Computed values

HSE06 hybrid DFT predicts that the (11-20) surface of YAlCO in R-3m (3.4 Å film) has an electron affinity of 1.90 eV. r²SCAN+D4 gives a sulfur atom occupying a nitrogen lattice site (S_N) in trigonal La9In3N2 in P-3m1 (on 1 of 4 sublattice sites) a substitution energy E_sub of -0.33 eV. GAM predicts that a copper atom occupying a cobalt lattice site (Cu_Co) in rhombohedral Nb2Cr3Co in R-3m (on 1 of 4 sublattice sites) has a density of states N(E) averaged over approximately E_F ± 0.4 eV of 1.273 states/eV per atom. HSE06 hybrid DFT gives Mn substituting for Ir (site 1 of 2) in TaIr in Pmma (1 in 12) a density of states N(E) averaged over approximately E_F ± 0.4 eV of 0.589 states/eV per atom. HSE06 hybrid DFT gives the (100) surface plane of monoclinic Sc2V3O8 in C2/m (14.9 Å thick film) a total magnetic moment per atom of 0.38 Bohr magnetons per atom. PET-OMat-S (machine-learned potential) gives MgY4Te5 in I4/m (remark: without LO-TO splitting) a highest optical phonon frequency at Γ of 203 cm^-1. DFT-LDA gives the (110) surface of Zr4Ag in I4/m (10.0 Å film) (remark: doubtful: it includes the strain energy of another functional's geometry) a γ_surf of 2.46 J/m2. HSE12s gives tetragonal Mg4Zr5 in I4/mmm a density of states N(E) averaged over approximately E_F ± 0.2 eV of 0.912 states/eV per atom.